Simulation summary

Within r2SCAN, the 11 O atoms (those within 4 Å of the defect) at an O vacancy (charge 0; the missing O was bonded to 1 In, 1 Ga and 1 Zn; nearest metals Zn at 1.4 Å, Ga at 1.7 Å, In at 1.9 Å, Zn at 2.8 Å and Zn at 3.4 Å) in amorphous InGaZnO4 with a low mass density of 5.53 g cm⁻³ (remark: not checked against measurements; a learned potential made the glass) is found to have a mean initial-state O 1s binding-energy shift (relative to the same atoms without the defect) of 0.04 eV.